First-principles data

formula	space group	system	functional	remark	result
In4 S1 Sb2 Te8	C2/m	on the lattice of Bi4Sb2STe8	r2SCAN+rVV10	doubtful	near-Fermi-level density of states (DOS, window half-width ≈ 0.4 eV) 0.107 states/eV per atom
N3 Ta5 Ti1	Cm	-	GGA-PBE	-	near-Fermi-level density of states (DOS, window half-width ≈ 0.2 eV) 0.318 states/eV per atom
antifluorite lithium telluride	Fm3̄m	-	GW (G₀W₀@PBEsol)	-	computed Eg (direct) 4.444 eV
beta-molybdenum digermanide	I4/mmm	+1% biaxial strain in the (001) plane, other dimensions held	PET-MAD-S 1.6 (machine-learned potential)	-	wavenumber of the lowest-lying optical phonon at the Brillouin zone centre (negative if imaginary) 173.7 cm-1
lithium lead iodide	Pm3̄m	-	GGA-PBE	doubtful	average high-frequency dielectric constant 5.356; orientationally averaged refractive index in the long-wavelength limit 2.314
Mo1 S4 W1	P6̄m2	+1.5% biaxial strain in the (0001) plane, other dimensions held	r2SCAN+rVV10	-	direction-averaged hole mass mh (harmonic mean) 0.666 m₀; E_strain 7.498 meV/atom; average in-plane stress (σxx + σyy)/2 (tensile > 0) 4.299 GPa
BST50	Fm3̄m	at 7.5 GPa	MACE-MPA-0 (machine-learned potential)	-	cell volume per atom 12.2 Å3/atom
As1 In2 P1	R3m	+3% biaxial strain in the (0001) plane, other dimensions held	PET-OMat-S (machine-learned potential)	-	E_strain 19.15 meV/atom; average in-plane stress (σxx + σyy)/2 (tensile > 0) 3.366 GPa